GaZnTi (P-6m2, no. 187), neutral Ga_Zn center, 36-atom simulation cell; PBEsol; average DOS within approximately ±0.4 eV of the Fermi level: 0.481 states/eV per atom
Ag2Pd5Mo (I4/mmm, no. 139); r2SCAN; average DOS within approximately ±0.4 eV of the Fermi level: 0.697 states/eV per atom
InCu4Tb (F-43m, no. 216), Sc_Tb center, site fraction 1/4; PBEsol+SOC; average DOS within approximately ±0.4 eV of the Fermi level: 0.903 states/eV per atom; M_tot per cell: 17.89 μB; max. atomic spin moment ms: 5.691 μB; maximum absolute local orbital moment: 1.857 μB
Mg4La3 (I4/mmm), neutral La interstitial, 35-atom cell; MGGAC; average DOS within approximately ±0.4 eV of the Fermi level: 0.811 states/eV per atom
Pt5S5Se3Te2 (P3m1, no. 156); r2SCAN+D3(BJ); average DOS within approximately ±0.4 eV of the Fermi level: 0.248 states/eV per atom
D022 TaAl3 (I4/mmm), Pb substituting for Al (site 1 of 2), 1 in 27; OFR2; average DOS within approximately ±0.4 eV of the Fermi level: 0.215 states/eV per atom
Ni4Sc3Ge2Si2 (Immm, no. 71), neutral Si_Ge center, 33-atom simulation cell; HSE06; average DOS within approximately ±0.4 eV of the Fermi level: 0.313 states/eV per atom
ZnCu3Ca2Ge4 (P-4m2, no. 115), neutral v_Cu center (5-fold site), 30-atom simulation cell; HSE06; average DOS within approximately ±0.4 eV of the Fermi level: 0.285 states/eV per atom
Y3AsS2 (Immm, no. 71), neutral S_i center, 30-atom simulation cell; r2SCAN; average DOS within approximately ±0.4 eV of the Fermi level: 0.311 states/eV per atom
Ni5Pt6Mo (Cmmm, no. 65); GAM; average DOS within approximately ±0.4 eV of the Fermi level: 1.202 states/eV per atom; spin polarisation in the vicinity of the Fermi level: -43.51 %; max. atomic spin moment ms: 0.743 μB
TiAl3-type Pd3In (I4/mmm), Lu substituting for Pd (site 1 of 2), 16.7% Lu; HSE06; average DOS within approximately ±0.4 eV of the Fermi level: 0.311 states/eV per atom
Mo2MgSi2 (P4/mbm, no. 127), Ta_Mo center, site fraction 1/12; r2SCAN; average DOS within approximately ±0.4 eV of the Fermi level: 0.206 states/eV per atom
Co3VSi5 (I-4m2, no. 119); HSE06; average DOS within approximately ±0.4 eV of the Fermi level: 0.257 states/eV per atom
PdPt4La (P-6m2, no. 187); HSE06; average DOS within approximately ±0.4 eV of the Fermi level: 0.516 states/eV per atom
AlPd2Sr (R-3m, no. 166), Ba_Sr center, site fraction 1/8; PBEsol; average DOS within approximately ±0.4 eV of the Fermi level: 0.445 states/eV per atom
ZrNiCuAl (P-3m1), Hg substituting for Al (next to 6 Ni), 1 in 8; PBEsol; average DOS within approximately ±0.4 eV of the Fermi level: 0.582 states/eV per atom